Calculated properties

HSE06 predicts that B on Ga's site next to a vacancy of Ga in zinc-blende GaAs in F-43m (charge -1, spin 1, about Cs symmetry, nucleus: As with 3 Ga at 2.44 to 2.46 Å, 3.78 Å from the atom with the most spin, mean of 2 alike) (remark: the isotropic part lacks core polarization; in a test radical the isotropic part was over 25% off the all-electron value) has a ⁷⁵As isotropic hyperfine coupling constant a_iso of 227 MHz and an axial component T of the As-75 hyperfine tensor (A∥ = a_iso + 2T) of 60.1 MHz.